La2Au3Ga [Pmm2] was studied in DFT (r2SCAN), where its σ<sub>abs</sub>/V for a small spherical nanoparticle in water at λ = 400–700 nm equals 27 μm²/μm³ and its σ<sub>abs</sub>/V for a small spherical nanoparticle in water at λ = 700–1350 nm equals 6.0 μm²/μm³.
orthorhombic Hf<sub>2</sub>Al<sub>3</sub> [#43] was studied in DFT (r2SCAN), where its σ<sub>abs</sub>/V for a small spherical nanoparticle in water at λ = 400–700 nm equals 12 μm²/μm³ and its σ<sub>abs</sub>/V for a small spherical nanoparticle in water at λ = 700–1350 nm equals 4.9 μm²/μm³.
Within DFT (r2SCAN), tetragonal V<sub>4</sub>GaAl<sub>4</sub> [#139] is found to have a σ<sub>abs</sub>/V for a small spherical nanoparticle in water at λ = 400–700 nm of 9.8 μm²/μm³ and a σ<sub>abs</sub>/V for a small spherical nanoparticle in water at λ = 700–1350 nm of 3.8 μm²/μm³.
Within DFT (r2SCAN), orthorhombic Mg<sub>2</sub>Hg [#62] is found to have a σ<sub>abs</sub>/V for a small spherical nanoparticle in water at λ = 400–700 nm of 8.6 μm²/μm³ and a σ<sub>abs</sub>/V for a small spherical nanoparticle in water at λ = 700–1350 nm of 2.7 μm²/μm³.